Computed values

With r2SCAN ΔSCF on r2SCAN+rVV10 geometries, we obtain for an F atom (in F3S, which has no bond to the surface; bonded to S; F-S 1.57 Å; one of 2 alike) of reacted SF6 (split into F3S (with no bond to the surface), F (on In), F (on As) and F (on Ga)) on bare In0.5Ga0.5As(110) (coverage 0.69 per nm²) (remark: its lab check passed, but had no case like this; the alloy is an ordered stand-in; other products may be lower; less sure, as electrons probably drifted into a level that the hole pulls down; a charge-transfer final state, so the main line may lie higher) an EB(F 1s) (adsorbate-free surface E_vac = 0, calibrated to one experimental line) of 692.93 eV.
Calculations on an F atom (bonded to Pt of the surface; F-surface Pt 2.03 Å) of reacted ClF3 (split into ClF (on Pt) and 2 × F (on Pt)) on uncovered (111) face of platinum (θ = 0.94 nm⁻²) with r2SCAN ΔSCF on r2SCAN+rVV10 geometries (remark: its lab check passed, but had no case like this; other products may be lower) yield a F 1s core-level binding energy relative to EF (calibrated against one experimental peak) of 681.93 eV.